Cr$_6$AlP (Pm-3, cubic) was studied in r2SCAN, where its lattice constant a equals 4.492 Å.
Within OFR2, the neutral N$_{i}$ defect in La$_3$Sc$_2$Ge$_3$ (P6$_3$/mcm, hexagonal) (32-atom cell, μ$_i$ = μ$_i$(pure element)) (remark: doubtful: it includes the strain energy of another functional's geometry) is found to have an energy of formation of -3.3 eV.
The Ge$_{B}$ defect in Ca$_3$BPO$_3$ (P6$_3$/mmc, hexagonal) (sublattice concentration 1/6) was studied in PBEsol, where its total spin magnetic moment of the cell equals 1 μ_B and its largest single-site spin moment (m$_{max}$) equals 0.119 μ_B.
The Cd$_{Ga}$ defect (site 3 of 8) in Ga$_8$Te$_4$Se$_3$S (P1, triclinic) (sublattice concentration 1/16) was studied in HSE06+D3(BJ), where its theoretical largest gap near E$_F$ equals 0.807 eV and its theoretical energy of the lowest unoccupied state relative to the highest occupied state equals 0.000 eV.
Within PBEsol, the (10-10) surface of Zr6Ga2Al (P-62m) (13.0 Å film) is found to have a surface energy σ of 2.0 J m-2.
MgMnF$_4$ (C2/c, monoclinic) was studied in HSE06, where its largest single-site spin moment (m$_{max}$) equals 4.473 μ_B.
Hf$_2$Ti$_4$PdSb (Pm, monoclinic) was studied in HISS, where its density of states within about 0.4 eV of the Fermi energy equals 0.652 states/eV per atom and its ΔE$_{mix}$ vs. Pm-3 Ti$_6$PdSb and Pm-3 Hf$_6$PdSb equals 27.17 meV per atom.
Ba$_5$RhAu$_2$ (100) (Pbam, orthorhombic) (t$_{film}$ = 9.0 Å) was studied in MS0 (remark: doubtful: it includes the strain energy of another functional's geometry), where its surface energy σ equals 0.3 J m-2.